Simulation summary

Q: What does HSE06 on r2SCAN geometries give for heavily Mn-doped In$_{2}$O$_{3}$ (Ia-3) with 3.12% substitution on the In sublattice (9.5×10²⁰ cm⁻³) (periodic array of neutral dopants, site beside 6 O, at the undoped r2SCAN lattice, site symmetry 2, no spin-orbit coupling) (remark: not checked against measurements; another form is close in energy, and other methods may prefer it)?
A: The percentage contribution of manganese to the conduction band minimum (CBM) is 0.7 % and the minority-minus-majority spin splitting of the conduction band minimum (CBM) is 0.008 eV.